a shorted capacitor of polar (Pca21) ZrO2 (001) between Mo(110) electrodes (8 cation planes thick, bcc Mo strained to fit the film, abrupt single-domain model, polarization counted from cubic fluorite, with 1/2 N added for each outermost cation at its top interface) was studied in r2SCAN+rVV10 (remark: not checked against measurements; such voltages were far off in lab checks, mostly with the wrong sign), where its built-in potential difference at zero D field (electron SBH, top minus bottom) equals -0.25 V.
A Zn–Sb defect pair (Zn_Sn–Sb_Sn) in cassiterite (SnO2) (most stable configuration of each charge state) was studied in hybrid DFT (HSE06) (remark: not checked against measurements), where its (+1/0) level relative to the valence band maximum equals 0.49 eV, its dε(+1/0)/dP, referenced to the VBM equals -4 meV/GPa and its pressure coefficient of the energy separation from the (+1/0) level up to the CBM equals 59 meV/GPa.
InGaZnO4 (R3m) with B on 25% of the Zn sites (3.1×10²¹ cm⁻³) (crystal with Ga and Zn in separate layers, periodic array of neutral dopants, at the undoped r2SCAN lattice, site symmetry m, no spin-orbit coupling) was studied in LAK on r2SCAN geometries (remark: not checked against measurements; the host is distorted throughout the cell; another form is close in energy, and other methods may prefer it), where its band velocity at the Fermi surface normalized to the undoped band's (corrected for the dopant array's band folding) equals 0.95, its spectral weight of the unfolded band at the Fermi surface equals 86 %, its B character of the band at the Fermi surface equals 0.6 % and its pre-doping band weight on the replaced atom at E_F equals 2.0 %.
polar orthorhombic (Pca21) Hf0.5Zr0.5O2 with Lu on 6.25% of the cation sites and compensating vacancies on 1.56% of the O sites (biaxially strained (+2%) (111) film, single Hf15Zr15Lu2O63 SQS, coherent polarization reversal by exchange of the polar and nonpolar spacer layers) was studied in DFT (r2SCAN) (remark: not checked against measurements), where its polarisation switching barrier equals 28.4 meV per formula unit, its E_reversed − E_initial (dopants fixed in place) equals 4.7 meV per formula unit and its P_s along c (ΔP/2) equals 41.4 μC cm⁻².
Within PW6B95-D3(BJ)//ωB97X-D3(BJ), the gas-phase ligand exchange Ti(CH3)CpCl2 + Al(CH3)3 → Ti(CH3)2CpCl + Al(CH3)2Cl (remark: not checked against measurements) is found to have a relative enthalpy ΔH of the singlet TS in step 2 of 2 at 298 K (separated reactants as zero) of -6.1 kJ/mol.
Within HSE06 on r2SCAN+rVV10 geometries, antipolar orthorhombic (Pbca) Hf0.5Zr0.5O2 co-doped with 6.25 cat.% Mg and 6.25 cat.% W (fully relaxed, single Hf14Zr14Mg2W2O64 SQS) (remark: not checked against measurements) is found to have a calculated bandgap (counting any defect levels) of 4.0 eV.
Within optB88-vdW//rev-vdW-DF2, SiH2I2 adsorbed on the CH2CHCH2-precovered (1.7 nm⁻²), Ni/Si-terminated NiSi(111) surface (slab area 1.16 × 10⁻¹⁴ cm² per cell) (remark: the same calculation in rev-vdW-DF2 missed its lab check on clean surfaces; an adsorbed state may be short-lived; it may split as it lands; it binds differently on the clean surface) is found to have a ΔΔE_ads vs. clean surface (positive = weaker binding) of 0.01 eV.
C2H2(ads) → 2 CH(ads) on NiAl(100) with Al termination was studied in harmonic transition-state theory on r2SCAN+rVV10//rev-vdW-DF2 (remark: the same calculation in rev-vdW-DF2 missed its lab check on barriers), where its log10 of the rate constant of the forward reaction in s⁻¹ at 200 °C equals -6.8, its log10 of the rate constant of the forward reaction in s⁻¹ at 300 °C equals -3.3, its log10 of the rate constant of the forward reaction in s⁻¹ at 400 °C equals -0.8, its log10 of the reverse rate constant in s⁻¹ at 300 °C, per site at unit coverages equals -6.4 and its reactive sticking coefficient at 300 °C (log10) equals 0.0.